PBEsol gives GaAlN2 in P3m1 (+2.4% biaxial strain in the (0001) plane, other dimensions held) a hole effective mass (harmonic mean over directions) of 0.536 m_0, an E_strained − E_unstrained of 18.10 meV per atom and a mean in-plane stress σ∥ (positive = tensile) of 10.69 GPa.
PBEsol gives tetragonal ZrHfO4 in P-4m2 (remark: doubtful) a hole effective mass (harmonic mean over directions) of 1.610 m_0.
mBJ gives rhombohedral NiSnI6 in R3 (remark: doubtful) a hole effective mass (harmonic mean over directions) of 0.910 m_0.
PBE+D3(BJ) gives orthorhombic ScB7N8 in Amm2 a hole effective mass (harmonic mean over directions) of 5.234 m_0.